Simulation summary

Formula	System	Method	Remark	Minimum removal energy over the sites sampled, any ligands coming from the surface [eV]
initially unpassivated 4H-SiC(112̄0) with 14.9 nm⁻² adsorbed O	removal of one surface atom as CO2(g), surface unit cell of 1.07 nm²	r2SCAN+rVV10	not checked against measurements; a lower structure may exist; a rebuilt layer, which a real surface needn't reach; an upper bound	4.30